DFT results

Compound & Symmetry & System & Theory & Remark & Result \\
\hline
tetragonal Ru2CoAl3(100) slab & P4/nmm & slab thickness = 8.3 Å & GGA-PBEsol & - & density of states within about 0.2 eV of the Fermi level 0.957 states/eV per atom \\
orthorhombic La2PtPd2(010) slab & Immm & slab thickness = 13.3 Å & GGA-PBEsol & - & density of states within about 0.2 eV of the Fermi level 0.757 states/eV per atom \\
monoclinic Ag2Pd3Sn(010) slab & C2/m & slab thickness = 8.3 Å & r²SCAN & - & mean distance to the nearest neighbour 2.740 Å; distance between the film's outermost nuclei 6.516 Å; shortest distance between two atoms 2.672 Å \\
Nb2CuAl3 & R-3m & Si substituting for Al, 1 in 12 & r²SCAN & doubtful & substitution energy 0.10 eV \\
tetragonal IrRh2Pt(110) slab & P4/mmm & slab thickness = 5.7 Å & LDA & - & density of states within about 0.2 eV of the Fermi level 1.492 states/eV per atom \\
tetragonal Sr2CuSi2O7 & P-421m & - & Hartree-Fock & - & calculated gap between filled and empty levels 13.94 eV \\
hexagonal Ba3In3Ga2 & P63/mmc & neutral barium vacancy (18-fold site), 32-atom cell, μi = μi(pure element) & r2SCAN+SOC & doubtful: it includes the strain energy of another functional's geometry & defect formation energy 1.88 eV \\
FeAl2 & Fddd & neutral Fe vacancy, 48-atom cell & LDA & - & calculated gap between filled and empty levels 0.000 eV \\